Calculated properties

## β-tin Si (I4_1/amd)
DFT-PBE results
average DOS within approximately ±0.2 eV of the Fermi level: 0.343 states/eV per atom
mean magnitude of the group velocity on the Fermi surface: 12.90 10⁵ m/s

## V (Im-3m), -0.75% equibiaxial strain in (110)
DFT-PBE results
average DOS within approximately ±0.2 eV of the Fermi level: 1.789 states/eV per atom
mean magnitude of the group velocity on the Fermi surface: 3.902 10⁵ m/s
intraband plasma frequency ωp (isotropic average): 8.130 eV
mean ρ0 × λ over crystal directions: 3.443 10⁻¹⁶ Ω m²
E_strained − E_unstrained: 0.901 meV atom⁻¹
direction-averaged in-plane stress σip (positive for tension): -1.296 GPa
experiment: unstrained V (Im-3m): plasma energy 5.2 eV

## CsCl-type TiRu
DFT (r2SCAN) results
average DOS within approximately ±0.2 eV of the Fermi level: 0.238 states/eV per atom
mean magnitude of the group velocity on the Fermi surface: 6.665 10⁵ m/s

## AgAl6 (R-3)
DFT-PBE results
average DOS within approximately ±0.2 eV of the Fermi level: 0.351 states/eV per atom

## AlB2-type ZrB2
DFT-PBEsol results
average DOS within approximately ±0.2 eV of the Fermi level: 0.099 states/eV per atom
intraband plasma frequency ωp (isotropic average): 4.424 eV
intraband plasma frequency ωp (E ∥ ab): 4.497 eV
c-axis Drude plasma frequency: 4.273 eV
mean ρ0 × λ over crystal directions: 23.04 10⁻¹⁶ Ω m²
in-plane ρλ product: 22.22 10⁻¹⁶ Ω m²

## CSi3 (Fmm2)
DFT-PBEsol results
average DOS within approximately ±0.2 eV of the Fermi level: 0.261 states/eV per atom
mean magnitude of the group velocity on the Fermi surface: 6.532 10⁵ m/s

## Nb3Ag (Pm-3m), in the unit cell of W3Ag
PW91 results
average DOS within approximately ±0.2 eV of the Fermi level: 1.103 states/eV per atom
mean magnitude of the group velocity on the Fermi surface: 4.442 10⁵ m/s

## Hf2Au (I4/mmm)
DFT-PBEsol results
average DOS within approximately ±0.2 eV of the Fermi level: 0.367 states/eV per atom
mean magnitude of the group velocity on the Fermi surface: 4.966 10⁵ m/s
intraband plasma frequency ωp (isotropic average): 3.747 eV
intraband plasma frequency ωp (E ∥ ab): 3.863 eV
c-axis Drude plasma frequency: 3.503 eV
mean ρ0 × λ over crystal directions: 19.73 10⁻¹⁶ Ω m²

## ScP (Fm-3m), in the unit cell of ScAs
DFT (LDA) results
average DOS within approximately ±0.2 eV of the Fermi level: 0.133 states/eV per atom

## TaHf2C3 (P-3m1)
DFT-PBE results
average DOS within approximately ±0.2 eV of the Fermi level: 0.232 states/eV per atom

## BeTaSi (P6_3/mmc), in the unit cell of BeHfSi
TPSS results
average DOS within approximately ±0.2 eV of the Fermi level: 0.356 states/eV per atom

## NbRh (P6_3/mmc)
DFT (r2SCAN) results
average DOS within approximately ±0.2 eV of the Fermi level: 0.752 states/eV per atom
mean magnitude of the group velocity on the Fermi surface: 4.475 10⁵ m/s
intraband plasma frequency ωp (isotropic average): 5.514 eV
intraband plasma frequency ωp (E ∥ ab): 5.448 eV
c-axis Drude plasma frequency: 5.645 eV
mean ρ0 × λ over crystal directions: 8.816 10⁻¹⁶ Ω m²